Simulation summary

formula  space group  case  theory  remark  result
HZO (HfZrO4)  Pc, monoclinic  C_O–F_O complex, polar orthorhombic phase, Hf and Zr in alternate (001) planes, charge -2, spin 1/2, on the O site with 1 Hf and 2 Zr at a mean 2.11 Å and the O site with 2 Hf and 2 Zr at a mean 2.19 Å, about C1 symmetry, nucleus: Hf with 7 O at 2.05 to 2.26 Å, 3.23 Å from the atom with the most spin  HSE  hardly checked against measurements for such a metal; the isotropic part lacks core polarization  isotropic hyperfine coupling constant of ¹⁷⁷Hf -8.45 MHz; axial part (A∥ − A_iso)/2 of the ¹⁷⁷Hf hyperfine tensor 2.84 MHz
baddeleyite (zirconia)  -  Sr_Zr–Ta_Zr complex, charge 0, spin 1/2, about C1 symmetry, nucleus: Ta with 7 O at 1.86 to 2.26 Å, part of the defect, 3.92 Å from the atom with the most spin  r2SCAN on HSE06 geometries  transition-metal guests' couplings missed their lab check; this charge is never the stable one; the isotropic part lacks core polarization; in a test radical the isotropic part was over 25% off the all-electron value  anisotropic hf constant b(¹⁸¹Ta) (defined by A∥ = a + 2b) 0.10 MHz
hexagonal lanthanum oxide  -  N_O–N_O complex, charge +3, at a 4-fold site of O, C2h symmetry, local vibrational mode: the only one, mainly a stretch of N-N  PBEsol at r2SCAN's lattice  its lab check passed, but had no case like this  harmonic vibrational frequency 1840 1/cm
orthorhombic HfO2(100) on amorphous SiO2  -  Hf atom (bonded to 7 O at 2.00 to 2.30 Å; 3.0 Å from the defect's centre; 1.1 Å into the orthorhombic HfO2 from the interface) at interstitial H (charge +1; 1.4 Å into the amorphous SiO2 from the interface) in a stack  r2SCAN ΔSCF on HSE06 geometries  atoms' shifts narrowly missed their lab check; one small model of the interface; the frozen core made Hf's shifts 21% too large in test molecules  XPS binding-energy shift of Hf 4f from the same atom's defect-free value 0.61 eV
c-indium oxide  -  N_i, charge +3  GGA-PBEsol  rough, as an atom is too loosely held to be harmonic  on-site spring constant k_min of nitrogen in the most compliant direction 8.8 eV/Å²; N self-force constant in the principal direction of intermediate stiffness 46.3 eV/Å²; on-site IFC of N (stiffest axis) 47.8 eV/Å²
gas-phase conversion of RuF5 to RuBrF4 via protonolysis by HBr with release of HF  -  -  r2SCAN-D4//ωB97X-D3(BJ)  the same calculation in ωB97M-V missed its lab check on transition metals' reaction enthalpies  H(products) − H(reactants) at 298 K -76.8 kJ mol⁻¹
the reaction 1/2 [Cu(iPr-amd)]2(g) + 2 Al(CH3)3(g) → CuAl(s) + Al(iPr-amd)(CH3)2(g) + 4 CH3(g)  -  iPr-amd: N,N'-diisopropylacetamidinate  ωB97M(2) with measured sublimation enthalpies and rev-vdW-DF2's formation energy of the solid  the same calculation in ωB97M-V missed its lab check  enthalpy of reaction at 298 K 4.90 eV
magnesium oxide (MgO)  -  F_O–Sc_Mg complex, in its lowest form at each charge  r²SCAN  the pair may not be bound; not checked against measurements  relaxation volume at charge +2, Fermi level at the top of the valence band 8.6 Å³; V_rel (q = +2, EF = CBM) 28.2 Å³; strain derivative of the defect formation energy, dE_f/dε, for biaxial tension in the (001) plane, q = +2, EF at the VBM -124 meV/%; dE_f/dε (uniaxial stress ∥ [110], tensile ε > 0, q = +2, EF = E_VBM) -59 meV/%